Crystal	Space group	System	Functional	Remark	Result
tetragonal ordered Hf0.5Zr0.5SiO4	I-4m2	Al substitutional on Si (site 1 of 2), 12.5% Al substitution	PBEsol	doubtful: the moment doesn't fit the electron count, so bands are partly filled on this k-mesh	net spin magnetic moment per cell 0.751 μB; maximum local spin moment 0.051 μB
orthorhombic FeCoB2	Amm2	(010) face, 4.3 Å thick layer	r2SCAN+rVV10	-	electronic DOS in a window of about ±0.2 eV centered on the Fermi energy 0.657 states/eV per atom; near-E_F spin polarization -39.70 %; maximum local spin moment 2.640 μB